First-principles data

compound; space group; theory; electron phonon coupling lambda; three lowest branches share of lambda [%]; superconducting temperature [K]; superconducting temperature anisotropic [K]; Sommerfeld coefficient with phonon enhancement [mJ/(K² mol of formula units)]; states of both spins at Fermi level [per eV per atom]
hexagonal YZnSn; P6₃/mmc, hexagonal; DFT (r2SCAN); 0.14; 10; 0.00; 0.00; 1.2; 0.15